We ran ωB97M-V/SMD//B3LYP-D4 with no outer waters on aqueous [Zn(C3H4N2)2(OH)(H2O)]⁺ (distorted tetrahedral, singlet, ligand bound by 2 ring N, protonated at ring N ×2; ligand, in any protonation state: imidazole) and found that its lowest Wiberg bond order from Zn to the ligand's ring N is 0.18, its highest Wiberg bond order from Zn to the ligand's ring N is 0.19, its WBO(Zn–OH) is 0.24 and its Wiberg bond index for Zn–O(aqua) is 0.10.